Computed values

- LaPdIn5 (space group P4/mmm): r2SCAN compression modulus 66 GPa
- MgPd$_{5}$Sb (space group P4/mmm, no. 123): r2SCAN compression modulus 140 GPa
- La3SbAsO (space group P21/m): r²SCAN+rVV10 compression modulus 56 GPa
- TiZnGa$_{2}$ (space group P4/mmm, no. 123): r2SCAN compression modulus 117 GPa
- Nb3W4Mo (space group P4/mmm): r2SCAN compression modulus 258 GPa
- Cu$_{5}$Zn (space group C2/m, no. 12): r2SCAN compression modulus 153 GPa
- U$_{4}$PdGa$_{12}$ (space group Im$\bar{3}$m, no. 229): r2SCAN compression modulus 96 GPa
- TiVW (space group P3m1, no. 156): r2SCAN compression modulus 177 GPa
- C8H18Cu3N12O6S2 (space group P-1): r²SCAN+rVV10 compression modulus 14 GPa
- baylissite (K$_{2}$Mg(CO$_{3}$)$_{2}$·4H$_{2}$O): r²SCAN+rVV10 compression modulus 34 GPa
- La$_{2}$MgPt$_{2}$ (space group P4/mbm, no. 127): r2SCAN compression modulus 79 GPa
- CaHf2Pd3 (space group P4/mmm): r2SCAN compression modulus 102 GPa
- Li2CuO2 (space group C2/m): r2SCAN compression modulus 99 GPa
- Sc$_{3}$Ni$_{4}$Sn$_{2}$ (space group P$\bar{3}$m1, no. 164): r2SCAN compression modulus 118 GPa
- Mg4Se3S (space group Pmn21): r²SCAN+rVV10 compression modulus 53 GPa
- Ag7Au (space group Fm-3m): r2SCAN compression modulus 109 GPa